First-principles data

Calculations on Ga$_8$Al$_3$ (#12) with DFT (r2SCAN) yield a shortest Ga–Ga distance of 2.82 Å and a closest Ga–Al contact distance of 2.85 Å.
With DFT (r2SCAN), we obtain for La$_3$PtCu$_2$In$_3$ (#189) a Bader volume averaged over La sites of 23.6 Å^3, a Bader volume averaged over Pt sites of 25.9 Å^3, a Bader volume averaged over Cu sites of 22.2 Å^3 and a Bader volume averaged over In sites of 24.3 Å^3.